DFT results

Crystal	Symmetry	Method	Result
monoclinic CdPuO₂(TeO₃)₂	C2/m	r2SCAN+rVV10	nearest neighbours (Pu–O) 1.76 Å; nearest neighbours (Te–O) 1.85 Å; nearest neighbours (Cd–O) 2.22 Å
Sc3Te4	Cmmm	r2SCAN+rVV10	nearest neighbours (Sc–Te) 2.87 Å
tetragonal Cs₂AsBr₅	I4mm	r2SCAN+rVV10	nearest neighbours (As–Br) 2.37 Å; nearest neighbours (Cs–Br) 3.71 Å
tetragonal Tl₄As	P4/nbm	r2SCAN+rVV10	nearest neighbours (Tl–As) 3.05 Å
ScCu2Ga2	P4/nmm	DFT-r2SCAN	nearest neighbours (Cu–Ga) 2.30 Å; nearest neighbours (Sc–Cu) 2.96 Å
orthorhombic LiLa₂ScS₅	Cmc2₁	DFT-r2SCAN	nearest neighbours (Li–S) 2.30 Å; nearest neighbours (Sc–S) 2.47 Å; nearest neighbours (La–S) 2.89 Å
rhombohedral Sr₃GdCoO₆	R-3c	r2SCAN+U	nearest neighbours (Co–O) 2.00 Å; nearest neighbours (Gd–O) 2.28 Å; nearest neighbours (Sr–O) 2.58 Å
orthorhombic NiRhIr	Imm2	DFT-r2SCAN	nearest neighbours (Rh–Ir) 2.58 Å; nearest neighbours (Ni–Rh) 2.60 Å
triclinic Ta₂Nb₄W	P-1	DFT-r2SCAN	nearest neighbours (Ta–W) 2.78 Å; nearest neighbours (Nb–Nb) 2.79 Å; nearest neighbours (Ta–Nb) 2.81 Å
Sr2Mg3In4Al	P-4m2	DFT-r2SCAN	nearest neighbours (Mg–In) 2.81 Å; nearest neighbours (In–Al) 2.88 Å; nearest neighbours (Sr–In) 3.54 Å
ScPtAu2	I-4m2	DFT-r2SCAN	nearest neighbours (Pt–Au) 2.85 Å; nearest neighbours (Sc–Au) 2.85 Å
tetragonal Ra₂Cu₂Cm₂Ti₂O₁₁	P4/mmm	r2SCAN+U	nearest neighbours (Ti–O) 1.85 Å; nearest neighbours (Cu–O) 1.97 Å; nearest neighbours (Cm–O) 2.47 Å; nearest neighbours (Ra–O) 2.81 Å
LaZn2AsN	Cmcm	DFT-r2SCAN	nearest neighbours (Zn–N) 1.95 Å; nearest neighbours (Zn–As) 2.60 Å; nearest neighbours (La–N) 2.80 Å
ternary skutterudite Rh₂Ge₃Se₃	-	DFT-r2SCAN	nearest neighbours (Rh–Ge) 2.39 Å; nearest neighbours (Rh–Se) 2.50 Å
tetragonal HoCo₂Si₂	I4/mmm	DFT-r2SCAN	nearest neighbours (Co–Si) 2.25 Å; nearest neighbours (Ho–Si) 2.99 Å
tetragonal BaCa₅Mg₄	P4/mmm	DFT-r2SCAN	nearest neighbours (Ca–Mg) 3.43 Å; nearest neighbours (Ba–Ba) 3.99 Å